Simulation summary

We ran DFT (PBEsol) on B2NSb (space group No. 160) and found that its density of states within about 0.2 eV of the Fermi level is 0.206 states/eV per atom and its mean Fermi velocity is 4.828 10⁵ m/s.